First-principles data

At the r²SCAN+D3(BJ) level, AcHgO6I [P312] (+3% biaxial strain in the (0001) plane) shows a lowest optical phonon at the zone centre (negative if imaginary) of 20.12 cm⁻¹, a mean electronic relative permittivity of 3.955 and a long-wavelength refractive index (mean over directions) of 1.989.